DFT results

* sapphire (aluminium oxide), vacancy-gallium pair (V_Al–Ga_Al), charge -2, spin 1/2, about C1 symmetry, nucleus: Al with 6 O at 1.86 to 1.94 Å, 1.89 Å from the atom with the most spin: HSE06 quadrupole coupling eQVzz/h of ²⁷Al -3.52 MHz, field-gradient asymmetry η 0.69, net spin on the atom (in its Voronoi cell) -0.005 electrons, net s spin on the atom (in its PAW sphere) -0.002 electrons, net p spin on the atom (in its PAW sphere) -0.004 electrons, net d spin on the atom (in its PAW sphere) -0.001 electrons